Simulation summary

When a Zn atom (bonded to 4 O; 2.98 Å from the defect) at an O vacancy (charge +2; the missing O was bonded to 2 In and 2 Ga; nearest metals Ga at 2.2 Å, In at 2.3 Å, Ga at 2.3 Å, In at 2.7 Å and Zn at 3.0 Å) in a-InGaZnO₄ is calculated with LAK on r2SCAN geometries (remark: such values missed their lab check; a learned potential made the glass; includes a lasting rearrangement of the glass), the quadrupole coupling C_Q of ⁶⁷Zn is 35.0 MHz.